First-principles data

Task: estimate the r2SCAN+D3(BJ) result for NbSe3 in P2_1/m.
Answer: mean distance from Se to its 3 nearest neighbours 2.637 Å

Q: What does DFT-PBEsol give for a neutral N vacancy (site 2 of 4) in Al3Ga5N4P4 in Pm (simulation box of 32 atoms)?
A: The calculated gap between filled and empty levels is 0.000 eV.